Simulation summary

According to r2SCAN+rVV10, AcPm2Rb3Se6 [C2/m] has a density of states effective mass for electrons of 1.2 mₑ, a conduction-band effective DOS at 300 K of 3.3e+19 cm⁻³, an energy separation to the next conduction band of 0.40 eV, a hole eff. mass of 0.95 mₑ, a valence-band density-of-states effective mass of 1.7 mₑ and an effective valence band density of states (300 K) of 5.4e+19 cm⁻³.